Relaxed structures from a DFT study of Cu on Al's site at the Al core of the 30° Shockley partial in AlSb (F-43m)

They can include metastable forms and reference structures, such as a clean host or a free molecule. Learned potentials proposed many of the starting structures, and made any amorphous part.

The defect in the dipole's cell (Al287CuSb288, charge -2), relaxed in r2SCAN:
576
Lattice="23.3494 -21.4254 1.0394 22.1577 21.4254 -0.9375 0 0 17.4789" pbc="T T T"
Sb 13.608 10.238 -0.387
Al 16.144 11.138 -0.267
Al 31.298 11.154 -0.322
Sb 16.164 13.827 -0.256
Sb 18.733 6.68 -0.203
Sb 26.315 6.672 -0.161
Al 21.261 7.563 -0.164
Al 28.827 7.567 -0.216
Sb 21.231 10.238 -0.187
Sb 28.793 10.237 -0.231
Al 23.757 11.127 -0.178
Al 18.705 14.708 -0.173
Al 26.28 14.697 -0.175
Sb 23.879 3.106 -0.071
Al 18.803 4.005 -0.126
Al 26.389 3.999 -0.089
Sb 23.757 13.802 -0.147
Sb 18.758 17.388 -0.1
Sb 26.306 17.37 -0.092
Al 21.299 18.287 -0.059
Al 16.573 0.444 0.045
Sb 14.115 -0.493 0.121
Al 24.028 0.434 0.06
Al 14.141 -3.174 0.287
Al 29.259 -3.13 0.282
Sb 31.902 -7.576 0.442
Sb 34.444 -3.933 0.449
Al 11.691 -6.858 0.482
Al 34.433 -6.631 0.547
Sb 11.707 -4.233 0.495
Sb 9.139 -7.62 0.649
Al 6.66 -3.139 0.794
Al 36.996 -3.059 0.882
Sb 6.722 -0.457 1.033
Sb 44.784 -0.452 1.117
Al 4.263 0.467 1.059
Al 42.277 0.458 1.146
Sb 37.13 -0.388 1.274
Sb 4.609 3.13 1.332
Al 7.193 3.971 1.446
Sb 7.241 6.661 1.523
Al 37.547 4.082 1.591
Sb 37.609 6.743 1.64
Al 9.791 7.529 1.718
Sb 12.443 3.057 1.843
Sb 35.042 3.259 1.801
Al 32.587 7.619 1.811
Sb 32.572 10.276 1.834
Al 12.339 11.159 1.774
Sb 14.912 6.672 1.879
Sb 17.424 10.25 1.931
Al 14.97 3.989 1.965
Al 30.16 4.004 2.034
Sb 22.536 6.674 2.03
Sb 30.095 6.679 1.96
Al 17.444 7.568 1.965
Al 25.056 7.56 2.026
Sb 25.019 10.233 2.004
Al 19.957 11.135 1.991
Al 27.537 11.125 1.964
Sb 19.966 13.814 2.016
Sb 27.529 13.793 1.993
Al 22.497 14.703 2.041
Sb 10.446 -0.687 2.119
Sb 20.093 3.115 2.081
Sb 27.656 3.105 2.103
Al 22.611 4 2.104
Sb 22.537 17.379 2.119
Al 25.064 18.285 2.108
Sb 32.705 -0.463 2.198
Al 20.289 0.445 2.244
Al 27.81 0.433 2.242
Al 22.894 -17.396 2.343
Sb 17.799 -0.456 2.259
Sb 25.304 -0.462 2.26
Al 12.845 0.425 2.265
Sb 20.362 -18.296 2.362
Sb 22.978 -14.718 2.434
Sb 22.931 -4.017 2.387
Al 17.896 -3.13 2.391
Al 25.451 -3.134 2.404
Al 17.963 -13.805 2.491
Al 25.512 -13.831 2.457
Sb 25.54 -11.152 2.488
Sb 17.973 -11.135 2.523
Al 20.49 -10.249 2.48
Sb 20.47 -7.576 2.464
Sb 28.067 -7.596 2.518
Al 15.436 -6.714 2.527
Al 22.989 -6.691 2.456
Sb 15.402 -4.045 2.471
Sb 30.556 -4.023 2.508
Al 12.949 -10.318 2.646
Al 28.077 -10.276 2.55
Al 30.598 -6.7 2.602
Al 33.081 -3.086 2.567
Al 35.026 0.719 2.612
Sb 33.162 -11.195 2.705
Sb 12.951 -7.673 2.659
Al 10.431 -3.312 2.651
Sb 35.708 -7.568 2.758
Al 7.886 -6.738 2.857
Sb 7.893 -4.079 2.935
Al 38.253 -6.698 2.967
Sb 38.306 -4.016 3.039
Al 40.867 -3.14 3.143
Sb 2.99 -0.456 3.203
Al 8.171 0.372 3.197
Al 0.508 0.461 3.248
Sb 41.111 -0.468 3.352
Al 38.621 0.416 3.411
Sb 8.515 3.034 3.614
Sb 38.785 3.109 3.72
Sb 11.076 6.598 3.928
Al 36.366 7.62 3.853
Al 11.091 3.885 3.977
Al 33.868 4.18 4.017
Sb 33.83 6.818 4.006
Al 13.606 7.543 4.04
Sb 13.609 10.241 3.983
Al 31.316 11.137 4.046
Sb 28.802 10.238 4.138
Al 16.146 11.135 4.107
Sb 16.166 13.821 4.126
Sb 16.278 3.11 4.185
Sb 31.429 3.107 4.212
Al 18.8 4.005 4.243
Sb 18.732 6.681 4.164
Sb 26.328 6.671 4.212
Al 21.259 7.566 4.204
Al 28.842 7.568 4.153
Sb 21.23 10.242 4.178
Al 23.756 11.132 4.188
Sb 23.759 13.807 4.215
Al 18.707 14.702 4.208
Al 26.282 14.706 4.188
Sb 23.889 3.108 4.304
Al 26.401 3.995 4.286
Sb 18.76 17.38 4.292
Sb 26.321 17.378 4.26
Al 21.299 18.283 4.324
Sb 21.554 -0.449 4.449
Al 16.508 0.442 4.411
Al 24.063 0.437 4.447
Al 31.531 0.414 4.422
Sb 24.142 -18.291 4.521
Sb 14.032 -0.473 4.495
Sb 29.033 -0.463 4.473
Al 19.128 -17.394 4.573
Al 26.693 -17.395 4.556
Sb 26.775 -14.716 4.643
Al 21.727 -13.822 4.629
Sb 19.156 -4.014 4.588
Sb 26.733 -4.026 4.612
Al 14.12 -3.151 4.639
Al 21.665 -3.122 4.565
Sb 19.207 -14.715 4.66
Al 29.328 -13.857 4.738
Sb 29.359 -11.165 4.748
Sb 21.747 -11.144 4.664
Al 24.273 -10.258 4.67
Al 16.719 -10.247 4.721
Sb 16.699 -7.58 4.713
Sb 24.258 -7.581 4.651
Al 19.209 -6.685 4.651
Al 26.788 -6.701 4.688
Al 29.259 -3.128 4.662
Sb 14.212 -11.152 4.824
Sb 31.912 -7.57 4.808
Al 11.676 -6.778 4.833
Sb 11.661 -4.133 4.843
Sb 34.474 -3.914 4.809
Al 31.898 -10.268 4.865
Al 34.445 -6.622 4.908
Sb 9.148 -7.625 5.016
Al 6.679 -3.118 5.151
Al 37.06 -3.104 5.235
Al 35.114 0.717 5.233
Sb 6.782 -0.445 5.345
Al 4.305 0.459 5.371
Sb 44.796 -0.459 5.54
Sb 37.439 -0.473 5.64
Al 42.306 0.455 5.592
Sb 4.621 3.124 5.685
Al 7.218 3.932 5.802
Al 37.605 4.093 5.935
Sb 7.252 6.635 5.881
Sb 37.63 6.752 6.014
Sb 35.124 3.23 6.146
Al 9.796 7.522 6.08
Al 12.338 11.164 6.143
Sb 10.286 -0.617 6.172
Sb 12.439 3.037 6.221
Sb 14.91 6.668 6.248
Al 32.598 7.617 6.234
Sb 32.575 10.279 6.228
Al 14.954 3.983 6.336
Sb 30.101 6.683 6.336
Al 17.442 7.561 6.334
Sb 17.429 10.24 6.3
Al 27.537 11.133 6.328
Al 30.174 4.007 6.388
Sb 22.534 6.677 6.397
Al 25.054 7.565 6.39
Sb 25.018 10.239 6.37
Al 19.961 11.127 6.36
Sb 19.978 13.804 6.386
Sb 27.53 13.802 6.356
Al 22.507 14.7 6.409
Sb 20.088 3.118 6.451
Sb 27.67 3.106 6.482
Al 22.607 4.002 6.472
Sb 22.559 17.375 6.487
Al 25.087 18.286 6.468
Sb 17.766 -0.448 6.62
Sb 32.999 -0.382 6.563
Al 12.664 0.371 6.634
Al 20.264 0.447 6.609
Sb 20.373 -18.292 6.743
Al 22.901 -17.389 6.72
Sb 25.324 -0.455 6.665
Al 27.839 0.436 6.67
Sb 22.985 -14.712 6.806
Al 25.517 -13.821 6.829
Sb 20.472 -7.568 6.842
Al 22.992 -6.684 6.831
Sb 15.376 -4.021 6.836
Sb 22.936 -4.01 6.766
Al 17.875 -3.121 6.759
Al 25.458 -3.128 6.782
Al 17.98 -13.793 6.862
Sb 17.979 -11.125 6.9
Sb 25.549 -11.141 6.858
Al 28.086 -10.262 6.917
Al 20.496 -10.241 6.855
Sb 28.085 -7.578 6.885
Al 15.423 -6.691 6.896
Sb 30.597 -3.992 6.873
Al 33.128 -3.041 6.926
Al 12.94 -10.278 7.018
Sb 12.927 -7.623 7.017
Al 30.62 -6.677 6.967
Al 10.39 -3.123 6.996
Sb 33.164 -11.199 7.072
Sb 35.705 -7.559 7.13
Al 7.884 -6.714 7.212
Sb 7.899 -4.059 7.295
Al 38.254 -6.704 7.351
Sb 38.305 -4.021 7.438
Al 40.862 -3.133 7.529
Sb 3.068 -0.457 7.549
Al 8.251 0.342 7.58
Al 0.593 0.46 7.612
Sb 41.061 -0.454 7.782
Al 38.573 0.504 7.865
Sb 8.509 3.025 7.997
Sb 38.79 3.169 8.114
Al 36.371 7.626 8.224
Al 11.076 3.888 8.336
Sb 11.075 6.6 8.297
Sb 13.61 10.24 8.349
Al 33.914 4.012 8.402
Sb 33.877 6.698 8.384
Al 13.604 7.543 8.406
Al 31.299 11.179 8.406
Sb 18.729 6.682 8.536
Al 28.83 7.572 8.52
Sb 28.797 10.245 8.503
Al 16.152 11.122 8.475
Sb 16.18 13.803 8.492
Sb 16.269 3.111 8.554
Sb 31.424 3.135 8.594
Al 18.79 4.005 8.613
Sb 26.317 6.676 8.578
Al 21.257 7.565 8.574
Sb 21.231 10.242 8.551
Al 23.756 11.132 8.558
Sb 23.762 13.808 8.588
Al 18.718 14.693 8.573
Al 26.284 14.709 8.555
Sb 26.323 17.38 8.634
Sb 23.881 3.109 8.67
Al 26.393 4.002 8.65
Sb 18.785 17.37 8.653
Al 21.326 18.279 8.691
Sb 21.514 -0.447 8.821
Sb 29.214 -0.44 8.844
Al 16.46 0.44 8.773
Al 24.028 0.437 8.819
Al 31.755 0.489 8.784
Sb 24.167 -18.289 8.886
Al 26.713 -17.395 8.913
Al 21.648 -3.119 8.935
Sb 13.977 -0.459 8.85
Al 19.152 -17.383 8.956
Sb 19.218 -14.705 9.034
Sb 26.785 -14.715 9.008
Al 21.738 -13.815 9.002
Sb 21.76 -11.137 9.034
Al 24.285 -10.249 9.04
Sb 24.275 -7.571 9.019
Al 19.195 -6.679 9.023
Sb 19.135 -4.006 8.959
Sb 26.762 -4.008 8.98
Al 14.09 -3.126 9.011
Al 29.296 -3.116 9.031
Al 29.337 -13.856 9.09
Sb 29.364 -11.164 9.11
Al 16.71 -10.239 9.092
Sb 16.681 -7.569 9.084
Al 26.805 -6.687 9.055
Sb 14.196 -11.133 9.196
Al 31.901 -10.267 9.232
Sb 31.913 -7.567 9.179
Al 11.655 -6.712 9.193
Sb 11.616 -4.065 9.182
Sb 34.46 -3.904 9.193
Al 34.442 -6.615 9.283
Sb 9.139 -7.593 9.375
Al 6.682 -3.122 9.515
Al 37.035 -3.089 9.623
Sb 6.789 -0.445 9.709
Al 4.317 0.459 9.749
Sb 44.886 -0.466 9.898
Al 42.404 0.453 9.934
Sb 37.262 -0.419 10.007
Sb 4.62 3.127 10.055
Al 7.206 3.963 10.151
Sb 7.246 6.657 10.247
Al 37.614 4.108 10.354
Sb 37.633 6.764 10.389
Al 9.795 7.525 10.446
Al 32.587 7.644 10.542
Al 12.339 11.158 10.51
Sb 12.432 3.046 10.587
Sb 14.908 6.671 10.617
Sb 32.566 10.303 10.563
Sb 10.276 -0.585 10.667
Sb 35.129 3.243 10.65
Al 14.946 3.987 10.704
Sb 30.098 6.691 10.696
Al 17.441 7.563 10.707
Sb 17.427 10.244 10.678
Sb 25.016 10.237 10.74
Al 19.961 11.131 10.733
Al 27.534 11.133 10.696
Sb 27.528 13.801 10.726
Sb 20.076 3.115 10.819
Sb 27.661 3.109 10.839
Al 22.597 3.999 10.839
Al 30.16 4.014 10.784
Sb 22.528 6.674 10.768
Al 25.048 7.564 10.761
Sb 19.978 13.809 10.764
Al 22.509 14.703 10.784
Al 25.097 18.289 10.846
Sb 22.565 17.379 10.87
Sb 25.347 -0.452 10.996
Sb 17.699 -0.443 11.005
Al 12.655 0.386 11.023
Al 20.213 0.443 10.983
Al 27.868 0.439 10.991
Sb 20.403 -18.294 11.114
Al 22.925 -17.391 11.088
Sb 22.94 -4.009 11.124
Al 17.851 -3.114 11.133
Al 25.463 -3.125 11.142
Sb 32.932 -0.398 11.122
Sb 22.996 -14.713 11.176
Al 17.986 -13.789 11.235
Al 25.527 -13.824 11.196
Sb 25.553 -11.144 11.227
Al 20.5 -10.239 11.22
Sb 20.477 -7.567 11.202
Al 22.997 -6.682 11.194
Sb 15.347 -4.007 11.209
Sb 17.984 -11.121 11.263
Al 28.089 -10.263 11.282
Sb 28.085 -7.579 11.255
Al 15.406 -6.676 11.27
Al 30.619 -6.681 11.34
Sb 30.594 -3.994 11.254
Al 33.134 -3.075 11.349
Sb 33.164 -11.198 11.441
Al 12.923 -10.229 11.385
Sb 12.892 -7.561 11.395
Al 10.374 -3.099 11.374
Sb 35.707 -7.568 11.497
Al 35.339 0.714 11.541
Al 7.881 -6.72 11.584
Al 38.26 -6.723 11.706
Sb 7.9 -4.068 11.661
Sb 38.32 -4.048 11.78
Al 40.882 -3.162 11.887
Al 8.203 0.409 11.904
Sb 3.101 -0.453 11.955
Al 0.601 0.451 12.023
Sb 41.191 -0.495 12.101
Al 38.732 0.422 12.111
Sb 8.482 3.071 12.358
Sb 38.828 3.109 12.476
Al 36.362 7.649 12.581
Al 11.06 3.893 12.691
Sb 11.071 6.604 12.669
Sb 33.825 6.859 12.734
Sb 13.608 10.24 12.722
Al 33.84 4.229 12.777
Al 13.603 7.541 12.777
Al 31.311 11.157 12.777
Sb 16.255 3.105 12.925
Sb 18.724 6.674 12.908
Sb 26.321 6.676 12.943
Al 21.253 7.56 12.945
Al 28.833 7.581 12.885
Sb 21.23 10.237 12.921
Sb 28.798 10.251 12.872
Al 16.145 11.133 12.852
Al 23.756 11.13 12.929
Sb 16.167 13.82 12.874
Al 26.29 14.704 12.929
Sb 23.879 3.109 13.032
Sb 31.414 3.131 12.963
Al 18.784 3.996 12.986
Al 26.389 4.001 13.014
Sb 23.766 13.806 12.96
Al 18.709 14.698 12.951
Sb 18.766 17.375 13.042
Sb 26.335 17.38 13.012
Al 21.309 18.28 13.067
Sb 21.534 -0.45 13.155
Sb 29.098 -0.446 13.221
Al 16.4 0.436 13.184
Al 24.043 0.437 13.153
Sb 24.167 -18.294 13.268
Al 19.164 -17.389 13.32
Al 26.713 -17.401 13.286
Sb 19.144 -4.01 13.311
Sb 26.747 -4.019 13.347
Al 21.655 -3.122 13.294
Sb 13.883 -0.466 13.287
Al 31.61 0.451 13.286
Sb 19.222 -14.711 13.402
Sb 26.783 -14.721 13.383
Al 21.741 -13.819 13.369
Sb 21.757 -11.141 13.401
Al 24.282 -10.254 13.408
Sb 16.691 -7.569 13.436
Sb 24.267 -7.578 13.387
Al 19.204 -6.681 13.383
Al 26.797 -6.696 13.425
Al 14.08 -3.13 13.405
Al 29.274 -3.118 13.406
Al 29.329 -13.849 13.458
Sb 29.356 -11.162 13.481
Sb 14.204 -11.121 13.536
Al 16.717 -10.235 13.453
Al 31.895 -10.275 13.601
Sb 31.903 -7.581 13.55
Al 11.627 -6.664 13.599
Sb 11.572 -3.985 13.605
Sb 34.447 -3.954 13.584
Al 34.434 -6.648 13.655
Sb 9.134 -7.606 13.75
Al 6.705 -3.147 13.888
Al 37.01 -3.114 13.922
Sb 6.906 -0.47 14.081
Sb 37.186 -0.431 14.098
Al 4.406 0.45 14.143
Cu 34.975 0.742 14.14
Sb 44.817 -0.462 14.288
Al 42.316 0.45 14.351
Sb 4.629 3.126 14.43
Al 7.195 3.997 14.52
Al 37.529 4.08 14.646
Sb 7.243 6.681 14.62
Sb 37.616 6.743 14.731
Sb 35.057 3.175 14.829
Al 9.795 7.534 14.818
Al 12.34 11.159 14.884
Sb 12.392 3.032 14.965
Sb 14.896 6.652 14.991
Al 32.579 7.646 14.959
Sb 17.423 10.234 15.045
Sb 32.565 10.301 14.957
Al 14.936 3.963 15.078
Al 30.139 4.027 15.127
Sb 22.532 6.673 15.136
Sb 30.086 6.7 15.068
Al 17.433 7.551 15.077
Al 25.053 7.56 15.128
Sb 25.015 10.232 15.111
Al 19.958 11.122 15.103
Al 27.534 11.122 15.07
Sb 19.977 13.801 15.13
Sb 27.521 13.79 15.104
Sb 20.088 3.114 15.186
Sb 27.643 3.109 15.208
Al 22.606 3.999 15.208
Al 22.507 14.697 15.152
Sb 22.561 17.374 15.233
Al 25.09 18.284 15.215
Sb 17.773 -0.456 15.33
Al 20.269 0.443 15.326
Sb 25.285 -0.464 15.365
Sb 33.055 -0.389 15.408
Al 27.784 0.435 15.361
Sb 20.386 -18.298 15.494
Al 22.914 -17.396 15.465
Sb 22.987 -14.718 15.548
Sb 22.93 -4.018 15.491
Al 17.879 -3.127 15.493
Al 25.45 -3.134 15.509
Al 12.648 0.4 15.527
Al 17.967 -13.801 15.593
Al 25.518 -13.828 15.567
Sb 17.976 -11.131 15.627
Sb 25.544 -11.149 15.598
Al 20.493 -10.247 15.587
Sb 20.47 -7.575 15.569
Sb 28.075 -7.591 15.626
Al 15.427 -6.703 15.631
Al 22.99 -6.691 15.563
Sb 15.381 -4.036 15.563
Sb 30.577 -4.013 15.618
Al 12.936 -10.277 15.737
Al 28.081 -10.272 15.657
Sb 12.924 -7.622 15.722
Al 30.607 -6.692 15.71
Al 33.092 -3.037 15.69
Sb 33.164 -11.192 15.813
Sb 35.702 -7.569 15.873
Al 10.384 -3.258 15.918
Al 7.877 -6.75 15.964
Al 38.237 -6.672 16.078
Sb 7.87 -4.094 16.062
Sb 38.267 -3.976 16.158
Al 40.828 -3.119 16.251
Sb 3.094 -0.456 16.295
Al 0.603 0.454 16.358
Al 7.999 0.452 16.371
Sb 40.883 -0.428 16.45
Al 38.328 0.516 16.502
Sb 10.382 -0.665 16.613
Sb 8.457 3.095 16.729
Sb 38.727 3.161 16.825
Al 36.357 7.604 16.942
Al 33.856 4.046 17.049
Sb 11.064 6.608 17.043
Al 11.056 3.901 17.082
Sb 33.847 6.721 17.097
Al 13.602 7.54 17.15
Sb 16.281 3.106 17.292
Sb 31.381 3.124 17.307
Al 31.571 0.452 17.426
Sb 21.525 -0.455 17.537
Sb 29.07 -0.462 17.544
Sb 24.168 -18.294 17.636
Al 19.106 -17.398 17.679
Al 26.712 -17.398 17.66
Al 21.72 -13.827 17.737
Sb 19.148 -4.019 17.684
Sb 26.733 -4.027 17.716
Al 21.657 -3.126 17.665
Sb 19.195 -14.719 17.767
Sb 26.781 -14.72 17.751
Al 29.329 -13.852 17.842
Sb 21.746 -11.149 17.77
Al 16.71 -10.258 17.823
Al 24.272 -10.261 17.778
Sb 16.692 -7.589 17.81
Sb 24.258 -7.585 17.757
Al 19.203 -6.692 17.754
Al 26.788 -6.704 17.794
Sb 14.199 -11.158 17.907
Sb 29.356 -11.164 17.856
Al 31.895 -10.272 17.974
